## gaseous GeCl3(hfac)⁺, doublet, cation of: trichloro(hexafluoroacetylacetonato)germane
ωB97X-D3(BJ) results
distance from the Ge centre to the nearest ligand Cl atom: 2.064 Å
largest Ge–Cl separation between centre and ligand: 2.077 Å
distance from the Ge centre to the nearest ligand O atom: 1.950 Å
largest Ge–O separation between centre and ligand: 3.000 Å
θ_min(Cl–Ge–Cl): 113 °
maximum Cl-Ge-Cl angle: 120 °